Calculated properties

At the r²SCAN+rVV10 level, isolated Mo_ad on Ag(111) (biaxial tension, ε = 1.5%) shows a distance to the nearest Ag atom (at the easiest hop's saddle) of 2.76 Å, a height above the clean surface's outermost atom (at the easiest hop's saddle) of 2.19 Å, a Bader charge (at the easiest hop's saddle) of 0.36 e and a magnitude of its Hirshfeld spin moment (at the easiest hop's saddle) of 4.66 μB.